DFT results

When the Mg-Ir-Ag compound Mg₃IrAg₂ [Cmmm, #65] is calculated with r²SCAN, the formation energy is -0.26 eV per atom.
We ran r²SCAN on yttrium gold antimonide (YAu₄Sb) [F4̄3m, #216] and found that its formation energy is -0.41 eV per atom.
When Tl2IrI2Br4 [C2/m] is calculated with r²SCAN+rVV10, the formation energy is -0.53 eV per atom.
When potassium osmium oxide (K₄OsO₄) [C2/m, #12] is calculated with r²SCAN, the formation energy is -1.46 eV per atom.
When thallium strontium indium telluride (TlSrInTe₃) [Cmcm, #63] is calculated with r²SCAN+rVV10, the formation energy is -0.93 eV per atom.
We ran r²SCAN on potassium promethium dysprosium oxide (K₃PmDy₂O₆) [C2/m, #12] and found that its formation energy is -2.98 eV per atom.
We ran r²SCAN+rVV10 on La7PCl12 [R-3] and found that its formation energy is -2.47 eV per atom.
When the Sc-Zr-Ru-Rh compound ScZrRuRh [P4mm, #99] is calculated with r²SCAN, the formation energy is -0.87 eV per atom.
We ran r²SCAN on TbWC2 [Pnma] and found that its formation energy is -0.39 eV per atom.
When AcSb3S6 [P21/m] is calculated with r²SCAN+rVV10, the formation energy is -0.86 eV per atom.
We ran r²SCAN+U+rVV10 on indium chromium tin chloride (In₂CrSnCl₆) [P1̄, #2] and found that its formation energy is -1.08 eV per atom.
When Nb₂La₂O₅S₂ [I4/mmm, #139] is calculated with r²SCAN, the formation energy is -2.88 eV per atom.